Computed values

AgScGa (space group No. 194) by DFT-HSE06 -> formation energy -0.36 eV/atom